Computed values

- SiO<sub>2</sub>(101) (α-cristobalite, single SiOH: 4.9 nm⁻²), surface O atom (bonded to Si, and to Hf of the adsorbate; 0.3 Å below the adsorbate-free surface's top heavy atom) beside the adsorbed product of the step O-HfBr3* + H2S → O-HfBr2(SH)* + HBr (earlier: HfBr4 binds at O-H and loses Br as HBr), adsorbed at a surface density of 0.61 × 10¹⁴ per cm²: PBEsol ΔSCF on r²SCAN+rVV10 geometries (remark: its lab check passed, but had no case like this; the product may have lower forms) O 1s core ionization energy (relative to the vacuum level of the surface with no adsorbate, calibrated using one experimental peak) 537.16 eV, O 1s BE shift from the substrate signal -0.79 eV